Simulation summary

With rev-vdW-DF2, we obtain for an adlayer of BH on Mo(110) (1.12 nm² cell) (remark: lies above a mixture of thinner and denser layers in rev-vdW-DF2) an adlayer formation energy per adsorbate at 2.7/nm², with gaseous BH$_{3}$ and H$_{2}$ as reference states of -1.92 eV and an adlayer formation energy per adsorbate at 15.2/nm², with gaseous BH$_{3}$ and H$_{2}$ as reference states of -1.81 eV.
Calculations on tBuOH adsorbed on α-quartz SiO2(0001) with 9.7 geminal silanols per nm² (undissociated, 0.70 molecules/nm²) with r2SCAN+rVV10 (remark: this method missed its lab check) yield a binding energy to the surface (negative if bound) of -0.76 eV.
With harmonic transition-state theory on RPBE//rev-vdW-DF2, we obtain for the reaction Sc(C2H5)Cl2* → Sc(C2H4)Cl2* + H* on Al/Sc-terminated Al3Sc(111) (remark: the barrier may be too low, as DFT didn't follow the whole path) a log10(k$_{f}$/s⁻¹) at 200 °C of 6.1, a log10(k$_{f}$/s⁻¹) at 300 °C of 7.4, a log10(k$_{f}$/s⁻¹) at 400 °C of 8.3 and a log10 of the reverse rate constant in s⁻¹ at 300 °C, per site at unit coverages of 10.0.
With DFT-r2SCAN, we obtain for an O atom (bonded to 2 Ga and 1 Zn; 2.90 Å from the defect) at an O vacancy (charge +2; the missing O was bonded to 1 In, 1 Ga and 2 Zn; nearest metals In at 2.2 Å, Ga at 2.4 Å, Zn at 2.4 Å, Zn at 2.5 Å and In at 3.6 Å) in melt-quenched amorphous InGaZnO$_{4}$ (quench rate 270 K/ps) (remark: not checked against measurements; a learned potential made the glass; without the cell's charged background, about 0.2 eV higher per unit of positive charge; with the core hole its sign may differ) an initial-state O 1s core-level binding energy shift relative to the O average in the defect-free film of 1.09 eV and an O 1s binding energy shift in the initial-state approximation, relative to the same atom without the defect of 0.62 eV.
Calculations on carbon atoms randomly occupying silicon lattice sites in tungsten disilicide (WSi$_{2}$) (I4/mmm) (Si-site fraction 5%, overall site fraction 3.2/100) with DFT-PBEsol (remark: many defects may have changed form on relaxing) yield a typical spacing from one carbon atom to the closest other carbon atom of 5.10 Å, a typical shortest C–W distance for each C atom of 2.26 Å, a typical shortest C–Si distance for each C atom of 2.07 Å, a typical spacing from one tungsten atom to the closest other tungsten atom of 3.16 Å, a typical shortest W–Si distance for each W atom of 2.59 Å and a typical spacing from one silicon atom to the closest other silicon atom of 2.59 Å.
With ωB97M-V/C-PCM//B3LYP-D4, we obtain for the aqueous oxidation of the Si-Si bond of SiH2(SiH3)-SiH3 (a cluster model of silicon) by H2O2 with NH3 (3 further explicit waters, etchant at 1 mol/L, its parts already together, multistep oxidation) (remark: this method missed its lab check; the change with temperature is unreliable) a lg(k/s⁻¹) per bond from Eyring theory at 80 °C and c(preassociated etchant) = 1 mol/L of -2.0.
Calculations on cobalt disilicide (CoSi$_{2}$) (Fm$\bar{3}$m) (CaF2 prototype, tensile axis ∥ [110], all other σ$_{ij}$ = 0) with RPBE (remark: not checked against measurements; in r2SCAN an instability sets in before the peak; the crystal gives way abruptly) yield a nominal tensile strain at the stress maximum of 14.7 %.
Calculations on NH$_{3}$ on a free-standing WS$_{2}$ monolayer (undissociated, 0.72 molecules/nm²) with rev-vdW-DF2//r2SCAN+rVV10 (remark: not checked against measurements) yield a binding energy to the surface (negative if bound) of -0.16 eV.
With harmonic transition-state theory on RPBE//rev-vdW-DF2, we obtain for the loss of one H atom from adsorbed CH$_{3}$N(CH$_{3}$)CH$_{2}$CHN(C)CH$_{3}$ to the Al/Co-terminated CoAl(110) surface, leaving CH$_{3}$N(CH$_{2}$)CH$_{2}$CHN(C)CH$_{3}$* and H* a log10(k$_{f}$/s⁻¹) at 200 °C of 5.0, a log10(k$_{f}$/s⁻¹) at 300 °C of 6.4, a log10(k$_{f}$/s⁻¹) at 400 °C of 7.4 and a log10 of the reverse rate constant in s⁻¹ at 300 °C, per site at unit coverages of 3.9.
With transition-state theory on optB88-vdW//r2SCAN+rVV10, we obtain for the reaction N-H* + Ru(tmm)(CO)3 → N-Ru(CO)3(tmm·H)* (Ru(tmm)(CO)3 = tricarbonyl(trimethylenemethane)ruthenium) at a full inhibitor layer of butylamine (bound by BuNH2 → C4H11N*; 1.7 per nm²), less one molecule per cell, on a-Si$_{3}$N$_{4}$ slab terminated by NH$_{2}$ (4.3 nm⁻²) and NH (4.3 nm⁻²) (A = 1.16 nm², P = 10 Pa) (remark: not checked against measurements; a lower path may exist; from a constrained structure, not a true saddle; its edge-sharing tetrahedra may be unusually reactive; one patch of a glass that a learned potential made; the product can fall back, so it assumes a further step that takes 1 s; the slab has a lower form; the true top may be higher; with estimated vibrations) a base-10 logarithm of the per-site net rate in s⁻¹ at 150 °C, assuming no competing reactions of -10.2, a base-10 logarithm of the per-site net rate in s⁻¹ at 250 °C, assuming no competing reactions of -10.8 and a base-10 logarithm of the per-site net rate in s⁻¹ at 350 °C, assuming no competing reactions of -11.2.
Calculations on heavily doped Si (Fd-3m) with Ge substituting for 1.56% of the host atoms (7.7×10²⁰ cm⁻³) (periodic charge-neutral doping, pristine r2SCAN lattice constants, SOC not included) with LAK on r2SCAN geometries (remark: not checked against measurements) yield a number of free carriers per dopant atom in the host bands of 0.00.
With DFT-r2SCAN, we obtain for Co on Al's site in zinc-blende AlAs (F-43m) (net spin 2 μB at charge 0 and 3 μB at charge -1) (remark: such values missed their lab check) a relaxation energy in charge state 0, from the equilibrium geometry of charge state -1 of 0.08 eV, a Huang–Rhys S of the final charge state 0 after a vertical transition at the geometry of charge state -1 of 4.1, a 1D effective phonon energy ħΩ, charge 0, 0/-1 CCD of 15 meV, a relaxation energy in charge state -1, from the equilibrium geometry of charge state 0 of 0.11 eV, a Huang–Rhys S of the final charge state -1 after a vertical transition at the geometry of charge state 0 of 5.2 and a 1D effective phonon energy ħΩ, charge -1, 0/-1 CCD of 17 meV.